At the SCAN+rVV10 level, the Ca2Bi3(110) surface (space group C2/m, no. 12) (12.0 Å thick film) shows a density of states N(E) averaged over approximately EF ± 0.2 eV of 0.499 states/eV per atom.
At the r²SCAN-L level, a neutral W monovacancy (next to 4 Mo and 4 W) in W2Mo (space group Cmmm, no. 65) (supercell size: 24 atoms) shows a density of states N(E) averaged over approximately EF ± 0.4 eV of 0.594 states/eV per atom.
At the LDA level, a neutral Ga-on-In antisite (site 1 of 3) in In3Ga4PAs6 (space group R3m) (42-atom cell, from the pure elements) (remark: doubtful: it includes the strain energy of another functional's geometry) shows a formation energy of -0.30 eV.
According to r²SCAN+D4, an O-for-F substitution (site 5 of 6) in AuAs2F12 (space group P-1, no. 2) (1 of 24 replaced) (remark: doubtful: it includes the strain energy of another functional's geometry) has an energy of substitution of 1.71 eV.
According to r²SCAN+SOC, the Ga3NAsSb(010) surface (space group Imm2, no. 44) (9.8 Å thick film) (remark: doubtful: it includes the strain energy of another functional's geometry) has an E_surf of 0.32 J/m².
According to HSE06, the IrRhZnSn(110) surface (space group F-43m, no. 216) (11.0 Å thick film) has a calculated Eg of 0.00 eV.
At the HSE06 level, neutral W on the Al site in Ti2WAl (space group Fm-3m, no. 225) (supercell size: 32 atoms) (remark: doubtful: the average over energy may be far from the value at the Fermi level itself, and can even change the other way) shows a density of states N(E) averaged over approximately EF ± 0.4 eV of 0.649 states/eV per atom.
According to HSE06, the ScWO4(010) surface (space group Cmmm, no. 65) (13.9 Å thick film) has a calculated Eg of 0.00 eV.
According to HSE06, Sc2InN3 (space group I4/mmm, no. 139) has a bulk modulus K of 207 GPa.
According to HISS, the Rb2CaBr4(001) surface (space group C2/m, no. 12) (8.1 Å thick film) has a calculated lowest direct bandgap of 5.534 eV.
At the SevenNet-0 (machine-learned potential) level, Cu3AgBi2O6 (space group P21/c, no. 14) shows a ΔEf of -0.76 eV atom⁻¹.
According to MS-B86bl, Ga substituting for W (next to 6 Se) in TaWSSe3 (space group P3m1) (1 in 6) has a density of states N(E) averaged over approximately EF ± 0.4 eV of 0.505 states/eV per atom.